Computed values

SCAN run on HfAgCuRb2Te4 (C222) (remark: doubtful: it includes the strain energy of another functional's geometry) finished: enthalpy of mixing ΔH_mix from the C222 end members Rb2Cu2HfTe4 and Rb2Ag2HfTe4 = -1.924 meV atom⁻¹
r2SCAN run on PbFeCa2O6 (P2_1/c), point defect Li_{Ca}, 1 in 8 (remark: not the ground state) finished: total spin magnetic moment of the cell = 14.99 Bohr magnetons, maximum atom-resolved spin moment = 3.745 Bohr magnetons